First-principles data

We ran PET-OMat-S (machine-learned potential) on ordered In₀.₂₅Al₀.₇₅ (Cmmm) and found that its volume is 19 Å³ per atom.
We ran DFT (PBEsol) on palladium replacing copper in RuCu₂Al₆ intermetallic (P3̄m1) (sublattice concentration 1/8) and found that its lattice constant a is 4.037 Å, its lattice constant c is 10.29 Å, its mean distance from the doped site to its 8 nearest neighbours is 2.551 Å and its change in volume per atom is 0.570 %.
We ran PET-OMAD-S+D3(BJ) (machine-learned potential) on ordered In₀.₅Ga₀.₅P₀.₅Sb₀.₂₅As₀.₂₅ (Cm) and found that its energy of formation is -0.1 eV per atom.
We ran DFT (PBE) on gallium replacing silicon in willemite-II Si₃N₄ (I4̄3d) (sublattice concentration 1/12) and found that its largest spin moment on one atom is 0.071 μB.
When a (010) slab of sodium scandium chloride Na₃ScCl₆ (P2₁/c) (3.6 Å thick layer) is calculated with r2SCAN meta-GGA, the ionization potential is 7.0 eV.
We ran PBE+D3 on a neutral vacant zinc site in calcite-type ZnCO₃ (40 atoms per supercell, pure elements as reference) (remark: doubtful: it includes the strain energy of another functional's geometry) and found that its defect formation energy is 5.4 eV.
When In₃Ga₃As₅Sb (Pm) is calculated with DFT (PBE), the mean distance from As to its 4 nearest neighbours is 2.603 Å.
When the (001) surface of Fe4Co (I4/mmm) (21.1 Å film) is calculated with DFT-LDA (remark: doubtful: it includes the strain energy of another functional's geometry), the surface energy is 3.4 J/m².
We ran r2SCAN meta-GGA on niobium replacing titanium (next to 2 Ag, 4 Cu and 8 Ti) in Ti₂AgCu intermetallic (P4mm) (sublattice concentration 1/16) and found that its density of states within about 0.4 eV of the Fermi level is 0.566 states/eV per atom.
Experiment gives PbS (Fm-3m) an electron affinity of 4.6 eV (300 K). When the (001) surface of galena (PbS) (Fm-3m) (14.8 Å film) is calculated with TPSS, the electron affinity is 3.4 eV.
We ran r2SCAN meta-GGA on a neutral phosphorus-on-aluminum antisite defect (next to 4 P) in ordered AlP₀.₇₅As₀.₂₅ (P4̄m2) (referenced to the elemental phases, 32 atoms per supercell, biaxial ε_∥ = +1.5% in (001)) (remark: doubtful: it includes the strain energy of another functional's geometry) and found that its defect formation energy is 3.4 eV.
When a sheet of Hf2TeSe3 (P-3m1) (2 layers) is calculated with DFT-LDA (remark: doubtful), the density of states within about 0.2 eV of the Fermi level is 0.100 states/eV per atom.